We ran DFT-r2SCAN on Zr2Cu2Sn (Cmmm) and found that its mean Bader basin volume (Zr) is 15.7 Å³, its mean Bader basin volume (Cu) is 16.2 Å³ and its mean Bader basin volume (Sn) is 25.9 Å³. We ran r2SCAN+rVV10 on tetragonal ordered In<sub>0.5</sub>Al<sub>0.5</sub>Sb (I-42d, #122) and found that its mean Bader basin volume (In) is 27.0 Å³, its mean Bader basin volume (Al) is 10.3 Å³ and its mean Bader basin volume (Sb) is 44.8 Å³. We ran DFT-r2SCAN on orthorhombic Cs<sub>7</sub>Au<sub>5</sub>H<sub>2</sub> (Immm, #71) and found that its mean Bader basin volume (Cs) is 39.4 Å³, its mean Bader basin volume (Au) is 46.6 Å³ and its mean Bader basin volume (H) is 10.2 Å³. We ran DFT-r2SCAN on Ni7Si2P5 (Pbcn) and found that its mean Bader basin volume (Ni) is 10.5 Å³, its mean Bader basin volume (Si) is 12.9 Å³ and its mean Bader basin volume (P) is 14.4 Å³. When trigonal Th<sub>2</sub>CmO<sub>6</sub> (P-3m1, #164) is calculated with DFT-r2SCAN, the mean Bader basin volume (Th) is 17.0 Å³, the mean Bader basin volume (Cm) is 15.3 Å³ and the mean Bader basin volume (O) is 13.1 Å³. When RbPbIF2 (Cmcm) is calculated with DFT-r2SCAN, the mean Bader basin volume (Rb) is 25.9 Å³, the mean Bader basin volume (Pb) is 24.9 Å³, the mean Bader basin volume (I) is 51.3 Å³ and the mean Bader basin volume (F) is 15.7 Å³. When trigonal La<sub>2</sub>YAs<sub>3</sub> (P-3m1, #164) is calculated with r2SCAN+rVV10, the mean Bader basin volume (La) is 22.6 Å³, the mean Bader basin volume (Y) is 16.2 Å³ and the mean Bader basin volume (As) is 35.0 Å³. When monoclinic Na<sub>2</sub>Pb<sub>3</sub>HfSe<sub>6</sub> (C2/m, #12) is calculated with r2SCAN+rVV10, the mean Bader basin volume (Na) is 9.4 Å³, the mean Bader basin volume (Pb) is 25.7 Å³, the mean Bader basin volume (Hf) is 13.8 Å³ and the mean Bader basin volume (Se) is 34.3 Å³. When hexagonal Sr<sub>2</sub>Ca<sub>3</sub>As<sub>3</sub> (P6<sub>3</sub>/mcm, #193) is calculated with r2SCAN+rVV10, the mean Bader basin volume (Sr) is 19.4 Å³, the mean Bader basin volume (Ca) is 17.6 Å³ and the mean Bader basin volume (As) is 43.7 Å³. We ran DFT-r2SCAN on trigonal CsLuCr<sub>2</sub>O<sub>8</sub> (P-3m1, #164) and found that its mean Bader basin volume (Cs) is 35.6 Å³, its mean Bader basin volume (Lu) is 12.0 Å³, its mean Bader basin volume (Cr) is 7.4 Å³ and its mean Bader basin volume (O) is 18.5 Å³. We ran DFT-r2SCAN on orthorhombic Pd<sub>5</sub>In<sub>2</sub>Ge (Pbam, #55) and found that its mean Bader basin volume (Pd) is 17.1 Å³, its mean Bader basin volume (In) is 15.2 Å³ and its mean Bader basin volume (Ge) is 13.6 Å³. When hexagonal ZrPd<sub>2</sub>Zn<sub>3</sub> (P6/mmm, #191) is calculated with DFT-r2SCAN, the mean Bader basin volume (Zr) is 16.3 Å³, the mean Bader basin volume (Pd) is 18.4 Å³ and the mean Bader basin volume (Zn) is 14.0 Å³. We ran r2SCAN+rVV10 on monoclinic Cm6IrCl11 (C2/m) and found that its mean Bader basin volume (Cm) is 20.3 Å³, its mean Bader basin volume (Ir) is 32.3 Å³ and its mean Bader basin volume (Cl) is 27.2 Å³. When orthorhombic Cs2NaAlSb2 (#72) is calculated with r2SCAN+rVV10, the mean Bader basin volume (Cs) is 42.2 Å³, the mean Bader basin volume (Na) is 10.6 Å³, the mean Bader basin volume (Al) is 11.5 Å³ and the mean Bader basin volume (Sb) is 55.7 Å³. When monoclinic Cu<sub>2</sub>NiTe<sub>3</sub> (P2<sub>1</sub>/m, #11) is calculated with r2SCAN+rVV10, the mean Bader basin volume (Cu) is 13.0 Å³, the mean Bader basin volume (Ni) is 12.0 Å³ and the mean Bader basin volume (Te) is 30.3 Å³. When monoclinic Ba<sub>3</sub>YTe<sub>4</sub> (P2/c, #13) is calculated with r2SCAN+rVV10, the mean Bader basin volume (Ba) is 29.4 Å³, the mean Bader basin volume (Y) is 18.2 Å³ and the mean Bader basin volume (Te) is 50.8 Å³. When orthorhombic Ba<sub>3</sub>Rh<sub>2</sub>In<sub>3</sub> (Cmcm, #63) is calculated with DFT-r2SCAN, the mean Bader basin volume (Ba) is 30.2 Å³, the mean Bader basin volume (Rh) is 28.8 Å³ and the mean Bader basin volume (In) is 31.5 Å³. When Sr10Cu5WMo4O30 (C2/m) is calculated with r2SCAN+U, the mean Bader basin volume (Sr) is 15.8 Å³, the mean Bader basin volume (Cu) is 8.7 Å³, the mean Bader basin volume (W) is 8.3 Å³, the mean Bader basin volume (Mo) is 8.2 Å³ and the mean Bader basin volume (O) is 12.5 Å³. We ran DFT-r2SCAN on monoclinic BiPdO<sub>3</sub> (P2<sub>1</sub>/m, #11) and found that its mean Bader basin volume (Bi) is 17.1 Å³, its mean Bader basin volume (Pd) is 13.1 Å³ and its mean Bader basin volume (O) is 11.5 Å³. We ran r2SCAN+rVV10 on tetragonal GdScSb (P4/nmm, #129) and found that its mean Bader basin volume (Gd) is 21.7 Å³, its mean Bader basin volume (Sc) is 16.2 Å³ and its mean Bader basin volume (Sb) is 39.4 Å³. We ran DFT-r2SCAN on tetragonal Ni<sub>14</sub>AlGe (P4/mmm, #123) and found that its mean Bader basin volume (Ni) is 11.1 Å³, its mean Bader basin volume (Al) is 5.0 Å³ and its mean Bader basin volume (Ge) is 12.3 Å³. When MnVSb2O8 (Cmmm) is calculated with r2SCAN+U, the mean Bader basin volume (Mn) is 7.8 Å³, the mean Bader basin volume (V) is 8.0 Å³, the mean Bader basin volume (Sb) is 9.0 Å³ and the mean Bader basin volume (O) is 12.5 Å³. We ran r2SCAN+rVV10 on monoclinic Cs<sub>3</sub>VO<sub>3</sub>Se (P2<sub>1</sub>/m, #11) and found that its mean Bader basin volume (Cs) is 35.4 Å³, its mean Bader basin volume (V) is 8.3 Å³, its mean Bader basin volume (O) is 18.2 Å³ and its mean Bader basin volume (Se) is 40.8 Å³. When TiNbAu6 (C2/m) is calculated with DFT-r2SCAN, the mean Bader basin volume (Ti) is 10.2 Å³, the mean Bader basin volume (Nb) is 13.4 Å³ and the mean Bader basin volume (Au) is 19.0 Å³.